{"formula": "reaction Si3H8* → SiH3SiH2* + SiH3* on Si-terminated tetragonal WSi2(112) precovered with 4.0 N(CH3)2 per nm²", "case": "slab area 1.24 × 10⁻¹⁴ cm² per cell", "xc": "rev-vdW-DF2", "length of the breaking Si-Si bond at the TS [Å]": 2.58, "magnitude of the TS imaginary frequency with the slab atoms held fixed [1/cm]": 139, "Bader charge on the adsorbate in the transition state (net) [e]": -0.05, "ΔE_ZPE‡ for the forward reaction [eV]": 0.01}
{"formula": "elementary step Si3H8* ⟶ SiH3SiH2* + SiH3* on NbSi2(10-12) (Si termination) precovered with 7.8 CH3/nm²", "case": "slab area 1.53 × 10⁻¹⁴ cm² per cell", "xc": "rev-vdW-DF2", "remark": "the saddle has no imaginary mode on a rigid slab; the surface itself rearranges; the layer rearranges into a higher form than its reference, and a lower one may exist; may include a further rebuilding of the surface; further bonds break past the saddle", "length of the breaking Si-Si bond at the TS [Å]": 2.85, "Bader charge on the adsorbate in the transition state (net) [e]": -0.55, "ΔE_ZPE‡ for the forward reaction [eV]": -0.03}